First-principles data

crystal; symmetry; case; method; theoretical band gap [eV]
AuRbSe; Cmcm; +1.5% biaxial strain in the (001) plane; HSE06@PBE; 2.59
Pd3Pt3Fe2; P4mm; -; LAK; 0.00